First-principles data

| crystal | space group | case | theory | remark | pair binding energy (isolated defects minus complex) for La_Hf¹⁻ + Mg_Hf⁰ ⇌ (La_Hf–Mg_Hf)¹⁻ [eV] |
|---|---|---|---|---|---|
| monoclinic hafnium dioxide | P2₁/c | La_Hf–Mg_Hf pair | PBE0 | the host may rearrange around La_Hf–Mg_Hf(-1) | 0.98 |